{"compound": "amorphous In-Ga-Zn oxide (In:Ga:Zn = 1:4:1)", "system": "Ga atom (bonded to 4 O; 3.53 Å from the defect) at interstitial H (charge +1; as a hydroxyl; nearest metals In at 2.5 Å, In at 2.7 Å, Ga at 3.0 Å, In at 3.2 Å and In at 3.3 Å)", "method": "HSE06 on r2SCAN geometries", "remark": "such values missed their lab check; a learned potential made the glass", "NQCC C_Q for Ga-71 [MHz]": 28.1}
{"compound": "amorphous In-Ga-Zn oxide (In:Ga:Zn = 1:3:2)", "system": "Ga atom (bonded to 4 O; 3.37 Å from the defect) at interstitial H (charge -1; as a hydroxyl; nearest metals Ga at 2.4 Å, Zn at 2.7 Å, Ga at 2.9 Å, In at 3.1 Å and In at 3.2 Å)", "method": "r2SCAN", "remark": "such values missed their lab check; a learned potential made the glass; metals trap two of the electrons, and in HSE06 such forms are almost never as stable as charge +1; includes a lasting rearrangement of the glass", "NQCC C_Q for Ga-71 [MHz]": 12.2, "asymmetry parameter η of the electric field gradient tensor": 0.25}
{"compound": "amorphous InGaZnO4 (a-InGaZnO4)", "system": "Ga atom (bonded to 5 O; 3.83 Å from the defect) at an O vacancy (charge +2; the missing O was bonded to 1 Ga and 2 Zn; nearest metals Zn at 2.6 Å, Zn at 2.8 Å, Zn at 2.9 Å, Ga at 2.9 Å and Ga at 3.5 Å)", "method": "HSE06 on r2SCAN geometries", "remark": "such values missed their lab check; a learned potential made the glass", "NQCC C_Q for Ga-71 [MHz]": 19.8}
{"compound": "amorphous In-Ga-Zn oxide (In:Ga:Zn = 1:2:1)", "system": "Ga atom (bonded to 5 O at 1.88 to 2.08 Å), defect-free, quenched sample 4", "method": "r2SCAN", "remark": "such values missed their lab check; a learned potential made the glass", "NQCC C_Q for Ga-71 [MHz]": 10.6, "asymmetry parameter η of the electric field gradient tensor": 0.30}